Relaxed structures from a DFT study of Se on P's site at the In core of the 30° Shockley partial in InP (F-43m)

They can include metastable forms and reference structures, such as a clean host or a free molecule. Learned potentials proposed many of the starting structures, and made any amorphous part.

The defect in the dipole's cell (In288P287Se, charge +1), relaxed in r2SCAN:
576
Lattice="22.3452 -20.4671 0.9988 21.172 20.4671 -0.9253 0 0 16.707" pbc="T T T"
P 13.008 9.789 -0.403
In 27.545 7.225 -0.256
P 27.514 9.778 -0.256
In 15.437 10.628 -0.273
In 29.908 10.646 -0.342
P 17.895 6.388 -0.226
P 25.141 6.377 -0.196
In 20.313 7.228 -0.192
P 20.286 9.782 -0.205
In 22.698 10.629 -0.202
P 15.47 13.191 -0.246
P 22.701 13.185 -0.161
In 17.896 14.04 -0.17
In 25.106 14.036 -0.197
P 17.97 16.598 -0.077
P 25.132 16.591 -0.113
In 20.394 17.47 -0.055
In 15.858 0.443 0.035
In 22.934 0.416 0.024
P 13.522 -0.48 0.14
In 27.998 -2.989 0.226
In 13.549 -3.035 0.294
P 30.531 -7.23 0.395
P 32.985 -3.742 0.371
In 11.178 -6.567 0.485
In 32.955 -6.339 0.485
P 11.227 -4.051 0.496
P 8.738 -7.281 0.621
In 6.348 -3.005 0.74
In 35.435 -2.935 0.855
P 6.396 -0.442 0.874
In 4.063 0.47 0.995
P 42.967 -0.44 1.101
In 40.575 0.427 1.165
P 4.409 3.004 1.247
P 35.631 -0.399 1.271
In 6.861 3.833 1.307
P 6.923 6.39 1.423
In 35.934 3.894 1.511
P 9.977 -0.638 1.633
P 35.97 6.441 1.557
In 9.361 7.202 1.619
P 11.893 2.922 1.719
P 33.516 3.14 1.676
In 31.147 7.293 1.701
P 31.131 9.836 1.73
In 11.797 10.665 1.668
In 14.302 3.826 1.845
P 14.245 6.383 1.765
P 28.762 6.393 1.828
P 16.655 9.786 1.826
In 26.311 10.629 1.84
In 28.804 3.839 1.89
P 21.523 6.377 1.904
In 16.669 7.228 1.852
In 23.933 7.226 1.894
P 23.904 9.781 1.884
In 19.076 10.632 1.882
P 19.095 13.19 1.922
P 26.306 13.184 1.877
In 21.509 14.044 1.937
Se 31.209 -0.483 1.96
P 19.182 2.976 1.954
P 26.416 2.977 1.956
In 21.592 3.824 1.968
P 21.569 16.602 2.03
In 23.98 17.469 2.002
P 24.174 -0.443 2.109
In 12.245 0.41 2.144
In 19.343 0.427 2.134
In 26.563 0.431 2.07
P 16.945 -0.427 2.185
P 19.532 -17.481 2.297
In 21.94 -16.618 2.25
P 22.007 -14.06 2.336
In 24.423 -13.212 2.342
In 21.995 -6.393 2.341
P 21.929 -3.838 2.264
In 17.101 -2.98 2.3
In 24.339 -2.994 2.273
In 17.204 -13.19 2.396
P 24.445 -10.652 2.373
P 17.203 -10.637 2.426
In 19.611 -9.793 2.376
In 26.865 -9.813 2.419
P 26.852 -7.251 2.388
P 19.584 -7.237 2.359
In 14.753 -6.403 2.448
P 14.708 -3.847 2.409
P 29.22 -3.847 2.367
In 31.672 -3.14 2.444
In 33.591 0.702 2.382
In 29.274 -6.419 2.466
In 9.964 -3.103 2.478
P 31.729 -10.687 2.564
In 12.376 -9.816 2.566
P 12.357 -7.268 2.61
P 34.167 -7.222 2.605
In 7.533 -6.434 2.718
In 36.605 -6.407 2.832
P 7.561 -3.883 2.778
In 7.827 0.43 2.804
P 36.667 -3.845 2.924
In 39.118 -3.012 3.019
P 2.978 -0.439 3.103
P 39.379 -0.462 3.237
In 0.591 0.436 3.163
In 36.999 0.376 3.347
P 8.136 2.93 3.379
P 37.099 2.96 3.565
In 10.593 3.724 3.747
P 10.585 6.308 3.73
In 34.779 7.274 3.664
In 32.392 4 3.802
P 32.346 6.521 3.794
In 13.002 7.21 3.836
P 13.008 9.785 3.776
In 29.926 10.661 3.831
In 27.552 7.243 3.918
P 27.524 9.796 3.919
In 15.434 10.633 3.905
P 15.46 13.198 3.933
P 15.525 2.97 3.971
P 30.039 2.984 3.959
In 17.951 3.818 4.027
In 25.207 3.829 4.042
P 17.887 6.374 3.953
P 25.15 6.382 3.979
In 20.306 7.223 3.988
P 20.287 9.78 3.971
In 22.7 10.634 3.976
P 22.716 13.193 4.014
In 17.886 14.04 4.012
In 25.125 14.052 3.979
P 22.811 2.97 4.064
P 17.949 16.597 4.116
P 25.193 16.614 4.062
In 20.37 17.464 4.128
P 27.713 -0.466 4.195
P 20.58 -0.438 4.207
In 15.659 0.425 4.237
In 22.97 0.42 4.189
In 30.057 0.442 4.244
P 23.133 -17.474 4.337
In 25.553 -16.612 4.342
In 20.718 -2.99 4.348
In 18.323 -16.626 4.394
P 25.629 -14.055 4.435
In 20.798 -13.209 4.43
P 23.206 -7.245 4.438
P 25.561 -3.85 4.382
P 18.318 -3.841 4.381
In 27.977 -3.01 4.441
P 13.221 -0.436 4.369
P 18.389 -14.064 4.472
In 28.054 -13.212 4.502
P 20.812 -10.649 4.463
P 28.09 -10.649 4.52
In 16.003 -9.798 4.526
In 23.226 -9.803 4.458
P 15.976 -7.247 4.519
In 18.378 -6.395 4.45
In 25.624 -6.408 4.468
In 13.476 -2.987 4.476
P 13.603 -10.653 4.622
In 30.519 -9.807 4.633
P 30.533 -7.23 4.575
P 33.009 -3.755 4.591
In 11.115 -6.358 4.672
In 32.96 -6.35 4.676
P 11.058 -3.768 4.689
P 8.733 -7.255 4.797
In 6.436 -2.998 4.908
In 35.486 -2.971 5.027
P 6.742 -0.438 4.998
In 4.297 0.428 5.137
In 33.587 0.648 5.178
P 42.886 -0.443 5.292
In 40.5 0.43 5.373
P 4.447 2.983 5.413
P 35.839 -0.466 5.477
In 6.885 3.816 5.464
P 6.933 6.379 5.585
In 35.961 3.896 5.675
P 35.978 6.443 5.739
In 9.365 7.202 5.788
In 11.798 10.662 5.846
P 11.841 2.886 5.927
P 33.567 3.106 5.858
P 14.23 6.359 5.947
In 31.14 7.303 5.902
P 31.128 9.843 5.912
In 14.272 3.794 6.034
In 28.805 3.842 6.038
P 28.757 6.395 5.999
In 16.657 7.216 6.028
P 16.65 9.777 6
In 26.309 10.623 6.016
P 19.189 2.975 6.128
P 26.416 2.968 6.129
In 21.598 3.822 6.145
P 21.526 6.376 6.079
In 23.935 7.223 6.068
P 23.902 9.778 6.06
In 19.072 10.626 6.057
P 19.097 13.184 6.094
P 26.299 13.176 6.059
In 21.511 14.044 6.108
P 31.474 -0.399 6.207
P 21.577 16.602 6.195
In 23.986 17.478 6.159
P 16.967 -0.437 6.282
P 24.141 -0.45 6.302
In 19.36 0.425 6.269
In 26.522 0.416 6.281
In 21.925 -16.615 6.429
P 19.513 -17.479 6.474
P 22 -14.058 6.513
In 24.415 -13.201 6.52
P 24.445 -10.643 6.55
P 19.58 -7.238 6.544
In 21.991 -6.397 6.523
P 14.709 -3.857 6.535
P 21.922 -3.841 6.451
P 29.253 -3.827 6.544
In 17.101 -2.989 6.456
In 24.332 -3 6.457
In 17.209 -13.188 6.574
P 17.203 -10.635 6.611
In 19.611 -9.793 6.558
In 26.867 -9.803 6.6
P 26.863 -7.241 6.566
In 14.758 -6.411 6.606
In 29.287 -6.395 6.645
In 31.671 -2.936 6.6
In 12.102 0.402 6.565
P 31.73 -10.689 6.739
In 12.376 -9.823 6.703
P 12.36 -7.275 6.698
P 34.168 -7.229 6.792
In 7.527 -6.45 6.906
In 9.927 -3.103 6.918
In 36.603 -6.407 7.022
P 7.528 -3.904 6.999
P 36.654 -3.848 7.136
In 39.096 -2.995 7.211
P 3.009 -0.427 7.19
In 7.684 0.448 7.232
In 0.614 0.437 7.279
P 39.312 -0.442 7.459
In 36.926 0.457 7.605
P 8.092 2.967 7.581
P 9.933 -0.63 7.744
P 37.102 3.01 7.759
In 34.765 7.284 7.84
In 10.562 3.744 7.944
P 10.576 6.323 7.909
In 32.365 3.908 7.953
P 32.355 6.458 7.959
In 12.998 7.214 8.014
P 13.008 9.787 7.954
In 29.908 10.645 8.012
P 15.555 2.975 8.143
P 29.999 3.002 8.127
P 17.895 6.388 8.127
In 27.546 7.222 8.098
P 20.285 9.782 8.148
P 27.514 9.776 8.096
In 15.437 10.629 8.082
P 15.47 13.191 8.11
In 30.165 0.459 8.237
P 22.81 2.966 8.244
In 17.966 3.836 8.198
In 25.213 3.82 8.219
P 25.142 6.373 8.157
In 20.313 7.228 8.162
In 22.698 10.63 8.152
P 22.7 13.185 8.193
In 17.895 14.041 8.185
In 25.106 14.037 8.156
P 25.132 16.592 8.241
P 27.78 -0.439 8.344
P 17.969 16.599 8.28
In 20.393 17.47 8.3
P 20.532 -0.434 8.394
In 15.858 0.442 8.388
In 22.934 0.414 8.379
P 23.14 -17.475 8.501
In 25.562 -16.615 8.5
In 20.699 -2.986 8.526
P 13.522 -0.48 8.494
In 18.335 -16.616 8.582
P 25.632 -14.058 8.6
In 20.802 -13.205 8.61
P 20.818 -10.647 8.641
In 23.231 -9.8 8.638
P 23.214 -7.242 8.614
In 18.362 -6.39 8.629
In 25.631 -6.4 8.642
P 18.293 -3.833 8.56
P 25.573 -3.842 8.557
In 13.548 -3.035 8.648
In 27.988 -2.985 8.601
P 18.394 -14.057 8.653
In 28.061 -13.224 8.669
P 28.092 -10.658 8.693
In 15.986 -9.793 8.705
P 15.955 -7.237 8.701
P 32.98 -3.747 8.738
P 13.575 -10.628 8.799
In 30.518 -9.809 8.809
P 30.53 -7.233 8.752
In 11.178 -6.568 8.838
In 32.95 -6.331 8.847
P 11.227 -4.052 8.849
P 8.738 -7.282 8.974
In 6.348 -3.004 9.094
In 35.425 -2.927 9.208
P 6.396 -0.441 9.228
In 4.062 0.469 9.349
P 42.964 -0.439 9.454
In 40.572 0.425 9.52
P 35.625 -0.395 9.631
P 4.409 3.004 9.601
In 6.86 3.833 9.661
P 6.922 6.39 9.776
In 35.931 3.891 9.87
P 35.971 6.44 9.911
P 9.977 -0.639 9.987
P 33.524 3.129 10.037
In 9.361 7.203 9.973
In 11.796 10.669 10.022
P 11.893 2.922 10.073
P 14.246 6.383 10.12
In 31.146 7.291 10.054
P 31.131 9.835 10.083
In 14.303 3.826 10.199
In 28.821 3.832 10.24
P 28.763 6.389 10.179
In 16.67 7.228 10.206
In 23.934 7.225 10.246
P 16.656 9.786 10.18
P 23.904 9.78 10.236
In 19.076 10.632 10.236
In 26.31 10.63 10.191
P 26.306 13.184 10.229
P 31.274 -0.46 10.334
P 19.182 2.975 10.307
P 26.426 2.969 10.309
In 21.593 3.823 10.321
P 21.524 6.377 10.257
P 19.094 13.19 10.276
In 21.509 14.045 10.291
In 26.569 0.417 10.426
P 21.569 16.602 10.385
In 23.98 17.469 10.356
P 16.945 -0.428 10.539
P 24.173 -0.444 10.464
In 12.245 0.411 10.497
In 19.344 0.426 10.488
In 21.939 -16.619 10.604
P 21.926 -3.839 10.618
In 24.336 -2.995 10.627
P 19.532 -17.482 10.65
P 22.007 -14.061 10.689
In 24.422 -13.212 10.696
P 24.445 -10.652 10.727
In 19.611 -9.793 10.73
P 26.855 -7.25 10.741
P 19.583 -7.238 10.712
In 21.994 -6.394 10.695
P 29.232 -3.843 10.716
In 17.101 -2.981 10.654
In 33.516 0.664 10.673
In 17.203 -13.19 10.751
P 17.202 -10.637 10.78
In 26.865 -9.811 10.773
In 14.753 -6.403 10.802
In 29.276 -6.402 10.818
P 14.708 -3.847 10.762
In 9.963 -3.103 10.832
In 31.651 -2.96 10.759
P 31.729 -10.687 10.918
In 12.376 -9.817 10.92
P 12.358 -7.268 10.963
P 34.166 -7.22 10.96
In 7.534 -6.435 11.07
P 7.56 -3.884 11.131
In 36.602 -6.401 11.185
In 7.828 0.43 11.158
P 36.662 -3.841 11.277
In 39.111 -3.008 11.374
P 2.977 -0.438 11.456
In 0.589 0.436 11.515
P 39.375 -0.459 11.591
In 36.988 0.376 11.701
P 8.137 2.93 11.732
P 37.102 2.96 11.921
In 34.777 7.274 12.015
In 10.594 3.725 12.1
In 32.381 3.995 12.149
P 10.586 6.31 12.084
P 32.347 6.52 12.145
P 13.008 9.787 12.129
In 13.002 7.212 12.19
In 29.926 10.661 12.183
P 15.526 2.97 12.324
P 30.037 2.972 12.314
P 17.888 6.374 12.306
P 25.151 6.381 12.331
In 20.307 7.223 12.341
In 27.551 7.246 12.264
P 20.288 9.78 12.324
P 27.524 9.799 12.27
In 15.433 10.636 12.258
In 22.701 10.634 12.328
P 15.458 13.2 12.285
In 25.126 14.052 12.332
In 30.121 0.395 12.444
P 22.813 2.971 12.417
In 17.952 3.818 12.38
In 25.212 3.826 12.387
P 22.717 13.193 12.368
In 17.884 14.041 12.366
P 25.193 16.613 12.415
In 22.97 0.42 12.54
P 17.946 16.599 12.468
In 20.368 17.465 12.481
P 27.735 -0.451 12.55
P 20.58 -0.438 12.562
In 15.659 0.426 12.59
P 23.132 -17.474 12.69
In 18.322 -16.626 12.748
In 25.553 -16.612 12.696
P 18.318 -3.84 12.735
P 25.561 -3.849 12.734
In 20.718 -2.99 12.702
P 13.22 -0.435 12.723
P 18.391 -14.064 12.826
P 25.629 -14.055 12.789
In 20.799 -13.208 12.783
P 20.813 -10.649 12.816
In 23.227 -9.802 12.811
P 23.207 -7.244 12.791
In 18.378 -6.394 12.804
In 25.625 -6.406 12.817
In 13.476 -2.985 12.829
In 27.976 -2.996 12.771
In 28.054 -13.211 12.856
P 28.092 -10.647 12.873
In 16.004 -9.797 12.88
P 15.976 -7.246 12.873
P 30.534 -7.226 12.924
P 32.992 -3.729 12.908
P 13.603 -10.652 12.975
In 30.519 -9.801 12.985
In 11.115 -6.358 13.025
In 32.953 -6.317 13.017
P 11.059 -3.767 13.043
P 8.734 -7.254 13.15
In 6.436 -2.999 13.261
In 35.463 -2.969 13.375
P 6.741 -0.439 13.351
In 4.296 0.428 13.491
In 33.61 0.666 13.469
P 42.886 -0.443 13.646
In 40.499 0.43 13.724
P 35.845 -0.47 13.834
P 4.447 2.983 13.766
In 6.885 3.816 13.817
P 6.934 6.379 13.939
In 35.962 3.903 14.024
P 35.981 6.449 14.092
In 9.365 7.204 14.141
P 33.571 3.111 14.203
In 31.142 7.306 14.249
In 11.796 10.67 14.196
P 11.841 2.887 14.28
P 14.231 6.36 14.3
P 28.755 6.409 14.348
P 31.129 9.846 14.265
In 14.273 3.795 14.387
In 28.8 3.859 14.36
P 21.527 6.376 14.433
In 16.658 7.216 14.381
In 23.936 7.224 14.418
P 16.651 9.777 14.352
P 23.903 9.778 14.413
In 19.073 10.626 14.41
In 26.31 10.623 14.369
P 19.097 13.184 14.446
P 26.3 13.176 14.413
P 31.486 -0.39 14.52
P 19.189 2.975 14.481
P 26.416 2.974 14.482
In 21.598 3.823 14.496
In 21.512 14.044 14.461
P 21.577 16.602 14.548
In 23.986 17.478 14.512
P 16.968 -0.436 14.636
In 19.36 0.426 14.622
In 26.523 0.421 14.612
P 24.143 -0.448 14.656
P 19.515 -17.479 14.827
In 21.925 -16.615 14.783
P 21.925 -3.84 14.805
In 17.101 -2.988 14.81
In 24.335 -2.998 14.807
P 22.001 -14.057 14.866
In 17.212 -13.185 14.927
In 24.415 -13.2 14.874
P 24.446 -10.642 14.903
In 19.613 -9.791 14.911
P 19.582 -7.236 14.897
P 26.865 -7.239 14.917
In 21.993 -6.395 14.876
P 14.71 -3.856 14.889
P 29.256 -3.823 14.881
In 31.669 -2.92 14.926
In 12.103 0.403 14.918
P 17.205 -10.633 14.965
In 26.868 -9.802 14.952
In 14.759 -6.41 14.959
In 29.289 -6.391 14.991
P 31.73 -10.687 15.091
In 12.377 -9.82 15.055
P 12.361 -7.273 15.052
P 34.166 -7.219 15.131
In 7.528 -6.45 15.259
In 9.928 -3.101 15.271
In 36.602 -6.405 15.374
P 7.529 -3.903 15.352
P 36.65 -3.845 15.482
P 3.009 -0.427 15.544
In 39.092 -2.993 15.562
In 0.614 0.437 15.632
In 7.683 0.447 15.585
P 39.316 -0.441 15.815
In 36.931 0.462 15.947
P 8.092 2.966 15.934
P 9.933 -0.628 16.097
P 37.102 3.013 16.11
In 34.768 7.29 16.191
In 10.562 3.744 16.297
In 32.378 3.923 16.283
P 10.576 6.323 16.262
P 32.356 6.469 16.312
In 30.091 0.538 16.401
In 12.998 7.215 16.366
P 15.555 2.976 16.497
P 29.995 3.057 16.474
P 22.808 2.968 16.597
In 17.967 3.837 16.551
In 25.209 3.826 16.565
P 20.534 -0.433 16.748
P 27.772 -0.438 16.697
P 23.14 -17.474 16.855
In 18.336 -16.615 16.934
In 25.563 -16.614 16.853
P 18.295 -3.832 16.914
P 25.58 -3.837 16.911
In 20.7 -2.985 16.879
P 18.395 -14.056 17.006
P 25.633 -14.057 16.954
In 20.803 -13.204 16.963
In 28.061 -13.224 17.022
P 28.092 -10.657 17.046
P 20.82 -10.645 16.994
In 23.233 -9.798 16.99
P 23.216 -7.239 16.967
In 18.364 -6.389 16.983
In 25.633 -6.398 16.992
In 15.988 -9.791 17.058
P 15.956 -7.235 17.054
P 13.577 -10.624 17.153
In 30.518 -9.809 17.161
